Simulation summary

Calculations on a near-interface O vacancy with 2 N substituted for 2 O beside it, for amorphous Al2O3 on amorphous InGa3Zn2O8 (0.3 Å into the a-InGa3Zn2O8 from interface 1) with DFT-HSE06 (remark: one site in one model; this method missed its lab check) yield an A_iso(67Zn) of the atom with the highest spin population, q = -1 of 408.1 MHz.